Within HSE06, Pt5Ag (space group P-62m) is found to have a density of states within about 0.2 eV of the Fermi energy of 1.205 states/eV per atom.
Within rev-vdW-DF2, SnIrTe$_4$ (space group P2/m) is found to have a density of states within about 0.2 eV of the Fermi energy of 0.418 states/eV per atom, a shear modulus (VRH average) of 24.83 GPa, a polycrystalline Young's modulus (Hill) of 63.56 GPa, a Hill-averaged Poisson ratio of 0.280, a longitudinal sound speed in the polycrystalline material of 3.205 km/s and a transverse elastic wave velocity in the polycrystal of 1.772 km/s.
Within r2SCAN, Ti$_3$HfC$_2$N$_2$ (space group Pmmm) is found to have a density of states within about 0.2 eV of the Fermi energy of 0.275 states/eV per atom.
Mo6AlSi (space group P4/mmm) (on the lattice of Fe6AlSi) was studied in WC, where its density of states within about 0.2 eV of the Fermi energy equals 0.678 states/eV per atom.
Within rSCAN, PtCoGeSi (space group P4mm) (on the lattice of PtTiGeSi) (remark: doubtful) is found to have a density of states within about 0.2 eV of the Fermi energy of 0.561 states/eV per atom and a spin polarization near E$_F$ of -62.15 %.
MoZr$_3$C$_4$ (space group I4/mmm) was studied in LDA, where its density of states within about 0.2 eV of the Fermi energy equals 0.354 states/eV per atom.
Within r2SCAN, BaPbTa2O6 (space group P4/mmm) (+1% biaxial strain in the (001) plane) is found to have a density of states within about 0.2 eV of the Fermi energy of 0.342 states/eV per atom, a strain-induced change in total energy of 3.250 meV/atom and a mean biaxial stress (tension positive) of 3.929 GPa.
Within r2SCAN, Ga$_2$Ba$_3$Ge$_2$ (space group Immm) ((001)-plane biaxial strain: +1.2%) is found to have a density of states within about 0.2 eV of the Fermi energy of 0.316 states/eV per atom, a strain-induced change in total energy of 1.969 meV/atom and a mean biaxial stress (tension positive) of 0.926 GPa.